DFT results

## bromine monochloride in Aem2
r²SCAN+rVV10 results
total magnetic moment per atom: 0.00 μB/atom

## OsRhAl2 in Fm-3m
r²SCAN results
computed bandgap: 0.00 eV

## lutetium sulfide in Pnma
HSE results
computed direct band gap: 1.42 eV

## KAu(SO4)2 in C2/c
G0W0@r²SCAN (with r²SCAN's spin-orbit coupling added) results
smallest direct bandgap in single-shot GW (G₀W₀) with spin–orbit effects: 4.28 eV
computed G0W0+SOC direct–fundamental gap difference: 0.09 eV

## potassium hexafluoroplumbate in P31c
r²SCAN results
maximum electromechanical coupling coefficient k_t²: 16.3 %
maximum longitudinal piezoelectric strain coefficient: 18.9 pC/N
piezoelectric coefficient e33 along the direction of its maximum: 0.55 C m⁻²
max. clamped-film piezoelectric constant e31,f: 0.26 C m⁻²
g33,max: 219.9 mV m/N
maximum energy harvesting figure of merit e31,f²/ε: 1.0 GPa

## Li2CeI2Cl4 in C2/m
r²SCAN+rVV10 results
volume: 29.2 Å3/atom

## CsZnCl3 in Immm
r²SCAN results
ρ: 3.13 g cm⁻³
cohesive energy (E_coh): 2.99 eV/atom

## WS2 in R-3m
r²SCAN+D4 with independent particles and r²SCAN+D4's gap, where absorption reaches 1 per μm results
remark: by direct transitions alone, 0.60 eV above the indirect gap
threshold energy hν for an absorption coefficient of 1 per micron: 1.93 eV